DFT results

Compound, Space group, Case, Functional, Remark, Result
KBeSb, P63mc, -, PBEsol, -, density 3.123 g/cm^3; mean nearest-neighbor separation 2.750 angstrom; a 4.205 angstrom; length of lattice vector c 11.80 angstrom; mean Be-site bond distance (CN = 3) 2.429 angstrom
SnPtS4, P3m1, +1.6% (0001) biaxial strain, r2SCAN+D3(BJ), -, volume per atom 21.4 Å³/atom
CuPt-ordered InGaAs2, R3m, -, PBE+D3(BJ), without LO-TO splitting, highest optical phonon frequency at Γ 251 cm-1
ScPb2NbO6, Amm2, -1.5% (001) biaxial strain, PBEsol, -, volume per atom 13.5 Å³/atom
Ta3V8W, R3m, -2.4% biaxial strain in the (0001) plane, PET-OMat-S (machine-learned potential), -, volume per atom 14.6 Å³/atom
lanthanum niobate (LaNbO4), P-4m2, -, PBE, -, hole effective mass (harmonic mean over directions) 4.127 m_0
FePd2PtNi4, P4mm, +1.5% uniaxial strain along [001], PBE, -, "DOS within ~0.2 eV of EF 1.256 states/eV per atom; spin polarization ratio near the Fermi energy -60.10 %; largest local magnetic moment (spin contribution) 3.031 μB; E_strain 1.066 meV atom⁻¹; uniaxial stress (+ tensile, − compressive) 1.829 GPa"
ordered Ba0.5Sr0.5TiO3, Pm, "+1.6% (100) biaxial strain, out-of-plane dimension fixed", PBEsol, -, E_strain 5.777 meV atom⁻¹; direction-averaged in-plane stress σip (positive for tension) 4.819 GPa